First-principles data

rVV10 predicts that Ga2Se2S (Cm, no. 8) has a directionally averaged hole effective mass (harmonic mean) of 0.652 m0, a highest Γ-point phonon frequency of the simulation cell of 325.5 cm^-1 and an enthalpy of mixing ΔH_mix from the Cmc21 end members Ga2S3 and Ga2Se3 of 11.57 meV per atom. rMGGAC predicts that WTeCl4 (P-1, no. 2) has a directionally averaged hole effective mass (harmonic mean) of 1.735 m0.